Crystal	Functional	Remark	Standard deviation over sites of the lowest single-hop barrier (charge +2, the vacancy moves) [eV]
an O vacancy in amorphous InGaZnO4 (cooled at 3 K/ps)	HSE06 (relaxed in HSE06)	a learned potential made the glass; not checked against measurements	0.40